DFT results

## BaTa2As2 (I4/mmm, tetragonal)
r2SCAN results
small-sphere absorption in water over the 400–700 nm range: 12 μm²/μm³
small-sphere absorption in water over the 700–1350 nm range: 9.3 μm²/μm³

## Ba2ScO3F (I4mm, tetragonal)
r2SCAN results
bulk modulus B: 95 GPa

## LaIrPd2Al4 (R-3m)
r2SCAN results
ħω_p: 4.12 eV
Fermi velocity vF (rms): 5.61 ×10⁵ m/s
electrical resistivity times electron MFP: 16.9 ×10⁻¹⁶ Ω m²
ωp,min: 2.97 eV
ħω_p (max): 4.59 eV
resistivity scaling figure of merit ρλ for the best axis: 14.4 ×10⁻¹⁶ Ω m²

## Sr6CuBi2 (P-62m, hexagonal)
r2SCAN+rVV10 results
calculated electronic band gap: 0.00 eV